Computed values

We ran LAK on r2SCAN geometries on an O atom (bonded to 1 In and 2 Ga at 1.83 to 2.07 Å) in amorphous InGaZnO4 of low density (5.24 g/cm³) (defect-free, quenched sample 4) (remark: such values missed their lab check; a learned potential made the glass) and found that its ¹⁷O NMR quadrupolar coupling parameter C_Q is 4.25 MHz.